Crystal  Space group  Functional  Remark  Result
MnP-type WP  Pnma  r²SCAN+rVV10//rev-vdW-DF2  not checked against measurements  harmonic free energy of formation at 200 °C (from solid W and black phosphorus) -0.393 eV/atom; harmonic free energy of formation at 300 °C (from solid W and black phosphorus) -0.390 eV/atom; harmonic free energy of formation at 400 °C (from solid W and black phosphorus) -0.388 eV/atom
Ir2Al9  P21/c  r²SCAN+rVV10//rev-vdW-DF2  not checked against measurements  harmonic free energy of formation at 200 °C -0.518 eV/atom; harmonic free energy of formation at 300 °C -0.516 eV/atom; harmonic free energy of formation at 400 °C -0.513 eV/atom
hexagonal ZrP  P63/mmc  r²SCAN+rVV10//rev-vdW-DF2  not checked against measurements  harmonic free energy of formation at 200 °C (from solid Zr and black phosphorus) -1.552 eV/atom; harmonic free energy of formation at 300 °C (from solid Zr and black phosphorus) -1.545 eV/atom; harmonic free energy of formation at 400 °C (from solid Zr and black phosphorus) -1.538 eV/atom
Zr2Si  I4/mcm  r²SCAN+rVV10//rev-vdW-DF2  not checked against measurements  harmonic free energy of formation at 200 °C -0.831 eV/atom; harmonic free energy of formation at 300 °C -0.825 eV/atom; harmonic free energy of formation at 400 °C -0.820 eV/atom
CrB-type NbB  -  RPBE//rev-vdW-DF2  not checked against measurements  harmonic free energy of formation at 200 °C -0.780 eV/atom; harmonic free energy of formation at 300 °C -0.775 eV/atom; harmonic free energy of formation at 400 °C -0.771 eV/atom
Pd6P  P21/c  r²SCAN+rVV10//rev-vdW-DF2  not checked against measurements; counts from a falsely ferromagnetic state of an element  harmonic free energy of formation at 200 °C (from solid Pd and black phosphorus) -0.335 eV/atom; harmonic free energy of formation at 300 °C (from solid Pd and black phosphorus) -0.337 eV/atom; harmonic free energy of formation at 400 °C (from solid Pd and black phosphorus) -0.339 eV/atom
γ-ZrH  -  rev-vdW-DF2  not checked against measurements  harmonic free energy of formation at 200 °C (from solid Zr and H2 gas at 1 bar) -0.252 eV/atom; harmonic free energy of formation at 300 °C (from solid Zr and H2 gas at 1 bar) -0.215 eV/atom; harmonic free energy of formation at 400 °C (from solid Zr and H2 gas at 1 bar) -0.177 eV/atom
beta-Ta2N  -  rev-vdW-DF2  not checked against measurements  harmonic free energy of formation at 200 °C (from solid Ta and N2 gas at 1 bar) -0.841 eV/atom; harmonic free energy of formation at 300 °C (from solid Ta and N2 gas at 1 bar) -0.806 eV/atom; harmonic free energy of formation at 400 °C (from solid Ta and N2 gas at 1 bar) -0.771 eV/atom
AlB2-type NbB2  P6/mmm  r²SCAN+rVV10//rev-vdW-DF2  not checked against measurements  harmonic free energy of formation at 200 °C -0.769 eV/atom; harmonic free energy of formation at 300 °C -0.767 eV/atom; harmonic free energy of formation at 400 °C -0.765 eV/atom
Zr5Al3  I4/mcm  r²SCAN+rVV10//rev-vdW-DF2  not checked against measurements; a lower electronic state may exist  harmonic free energy of formation at 200 °C -0.424 eV/atom; harmonic free energy of formation at 300 °C -0.421 eV/atom; harmonic free energy of formation at 400 °C -0.419 eV/atom
B20 PtAl  -  RPBE//rev-vdW-DF2  not checked against measurements  harmonic free energy of formation at 200 °C -1.007 eV/atom; harmonic free energy of formation at 300 °C -1.004 eV/atom; harmonic free energy of formation at 400 °C -1.000 eV/atom
Rh2Al9  P21/c  optB88-vdW//rev-vdW-DF2  not checked against measurements  harmonic free energy of formation at 200 °C -0.512 eV/atom; harmonic free energy of formation at 300 °C -0.510 eV/atom; harmonic free energy of formation at 400 °C -0.508 eV/atom